## calcium ruthenium lead oxide CaRuPb2O6 in R-3, no. 148, +4.5% uniaxial strain along [1-100]
r2SCAN+rVV10 results
magnetic moment: 0.20 μB per atom

## NbVSe4 in Pm
HSE06+D3(BJ) results
largest spin moment on one atom: 1.543 μB

## ordered W0.6Mo0.4Ru in P4/mmm, no. 123
r²SCAN results
density: 14.15 g/cm³
mean distance to the nearest neighbour: 2.735 Å
lattice constant a: 2.766 Å
lattice constant c: 19.16 Å
mean distance from the W site to its 12 nearest neighbours: 2.748 Å

## intermetallic Ni2CuAl5 in Imm2, no. 44
GGA-PBEsol results
volume: 13.1 Å³ per atom